{"compound": "interstitial O near the interface of amorphous Al2O3 on amorphous SiO2", "system": "2.7 Å into the amorphous Al2O3 from interface 1, bonded to 1 Al + 1 Si at charge 0, bonded to 3 Al at charge -2", "method": "r²SCAN", "remark": "one site in one model; shallow levels aren't counted; includes a wider rearrangement of the stack; the defect moves or rebonds away from this site", "most stable defect charge state with the Fermi energy at the amorphous Al₂O₃ valence-band edge [e]": 0.00, "equilibrium defect charge in the n-type limit, EF = EC of amorphous Al₂O₃ [e]": -2}